roquesite (CuInS$_2$), (100) biaxial strain, ε = -3% | AM05 | computed smallest direct gap: 0.227 eV [experiment: unstrained CuInS2 (chalcopyrite, I-42d): band gap 1.53 eV]
GeSi$_3$ [R-3, no. 148], (0001) biaxial strain, ε = -0.5% | DFT-LDA | N(E) within ~0.2 eV of E$_F$: 0.114 states/eV per atom
InScB2N4 [I-42m] | GGA-PBEsol | m$_e$*: 0.64 m₀
In2Ga5Sb7 [R3m] | PET-OMAD-S (machine-learned potential) (remark: without LO-TO splitting) | maximum zone-center phonon frequency (no LO-TO splitting): 212 cm-1